Simulation summary

r²SCAN run on Ta5Cu4Si4 [I4/m] finished: C16 = 4.5 GPa
r²SCAN run on Mg6RhIr [Pmm2] finished: C44 = 10.9 GPa, C55 = 32.3 GPa, C66 = 27.3 GPa
r2SCAN+U+rVV10 run on FeTeCl7 [P1] finished: C11 = 19.1 GPa, C12 = 8.5 GPa, C13 = 7.3 GPa, C22 = 19.6 GPa, C23 = 7.3 GPa, C33 = 20.4 GPa
r²SCAN run on Ba6Ag5 [Immm] finished: C11 = 36.3 GPa, C12 = 12.8 GPa, C13 = 16.6 GPa, C22 = 38.6 GPa, C23 = 13.2 GPa, C33 = 35.4 GPa
r2SCAN+U+rVV10 run on InCrF3 [P-1] finished: C24 = 17.8 GPa, C25 = -3.5 GPa, C26 = 2.9 GPa, C34 = 10.2 GPa, C35 = 6.3 GPa, C36 = 1.6 GPa
r²SCAN run on Ca2AgO2(AsO4) [Cmc21] finished: C44 = 22.2 GPa, C55 = 47.5 GPa, C66 = 4.1 GPa
r²SCAN run on BaCu2Al3 [Cmcm] finished: C44 = 68.6 GPa, C55 = 58.2 GPa, C66 = 47.2 GPa
r2SCAN+rVV10 run on C15H12BrFN2O4 [P1] finished: C45 = 0.6 GPa, C46 = 0.9 GPa, C56 = -0.5 GPa
r²SCAN run on NbNi9Sn2 [P4/mmm] finished: C11 = 291 GPa, C12 = 151 GPa, C13 = 155 GPa, C33 = 282 GPa, C44 = 110 GPa, C66 = 110 GPa
r²SCAN run on Ag3ZnSn [P21/m] finished: C46 = 3.9 GPa
r²SCAN run on Ta4BS5 [C2/m] finished: C44 = 67.3 GPa, C55 = 49.5 GPa, C66 = 59.8 GPa, C15 = 8.9 GPa, C25 = -13.3 GPa, C35 = -19.4 GPa
r2SCAN+U run on Zn2Mn2Nb2O9 [P-3c1] finished: C11 = 251 GPa, C12 = 130 GPa, C13 = 91.2 GPa, C33 = 231 GPa, C44 = 38.1 GPa, C14 = -10.6 GPa
r²SCAN run on Ti2Ta2Mo3 [C2/m] finished: C46 = -19.0 GPa
r²SCAN run on Pu2F5 [C2/c] finished: C11 = 163 GPa, C12 = 60.1 GPa, C13 = 73.6 GPa, C22 = 116 GPa, C23 = 67.5 GPa, C33 = 149 GPa
r2SCAN+rVV10 run on Ba3PtAs4 [Immm] finished: C11 = 85.5 GPa, C12 = 28.7 GPa, C13 = 32.1 GPa, C22 = 93.3 GPa, C23 = 46.5 GPa, C33 = 78.2 GPa
r²SCAN run on BaWN3 [C2/m] finished: C44 = 62.4 GPa, C55 = 43.2 GPa, C66 = 40.7 GPa, C15 = -12.8 GPa, C25 = 2.3 GPa, C35 = -1.8 GPa
r²SCAN run on BaSr2Pd9 [R-3m] finished: C11 = 145 GPa, C12 = 83.0 GPa, C13 = 73.1 GPa, C33 = 159 GPa, C44 = 35.7 GPa, C14 = 7.2 GPa
r²SCAN run on PtBe5 [F-43m] finished: C11 = 418 GPa, C12 = 51.8 GPa, C44 = 169 GPa
r²SCAN run on AgSn4(PO4)6 [P-1] finished: C11 = 120 GPa, C12 = 16.3 GPa, C13 = 52.2 GPa, C22 = 122 GPa, C23 = 57.4 GPa, C33 = 129 GPa
r²SCAN run on MgGa2Al [Pnma] finished: C11 = 84.7 GPa, C12 = 45.0 GPa, C13 = 55.7 GPa, C22 = 121 GPa, C23 = 27.2 GPa, C33 = 132 GPa
r²SCAN run on umangite (Cu3Se2) finished: C11 = 118 GPa, C12 = 51.3 GPa, C13 = 72.7 GPa, C33 = 121 GPa, C44 = 26.7 GPa, C66 = 19.8 GPa
r²SCAN run on B-V2O5 [C2/c] finished: C11 = 361 GPa, C12 = 112 GPa, C13 = 87.5 GPa, C22 = 240 GPa, C23 = 73.6 GPa, C33 = 157 GPa
r²SCAN run on Mg5In5Ga2 [C2/m] finished: C44 = 13.9 GPa, C55 = 12.4 GPa, C66 = 11.4 GPa, C15 = 0.6 GPa, C25 = -0.6 GPa, C35 = -1.1 GPa
r2SCAN+rVV10 run on monoclinic potassium hexabromostannate(IV) finished: C44 = 10.1 GPa, C55 = 9.2 GPa, C66 = 4.6 GPa, C15 = 0.9 GPa, C25 = 0.1 GPa, C35 = -1.2 GPa